DFT results

an S vacancy with added H near the interface of amorphous Al2O3 on monolayer MoS2, 1.5 Å into the monolayer MoS2 from interface 1 by r²SCAN+rVV10 (remark: one site in one model; shallow levels aren't counted; the passivant doesn't stay bonded at the defect; its depth differs with its charge) => stable charge with the Fermi level at the VBM of monolayer MoS2 1 e, stable charge with the Fermi level at the CBM of monolayer MoS2 -1 e